Computed values

formula & symmetry & system & method & work function [eV] \\
\hline
LaIr$_{3}$B$_{2}$ & No. 191 & (10-11)-oriented surface, top layer half a layer of Ir, then B & DFT-r2SCAN & 3.49 \\
HfAu$_{2}$ & No. 139 & (001)-oriented surface, top layer Au, then Hf & DFT-r2SCAN & 5.28 \\
Sc$_{2}$FeZnC & No. 123 & (001)-oriented surface, top layer FeZn, then Sc$_{2}$C & DFT-r2SCAN & 4.16 \\
SrCaPt & No. 62 & (100)-oriented surface, top layer Sr, then Ca & DFT-r2SCAN & 2.69 \\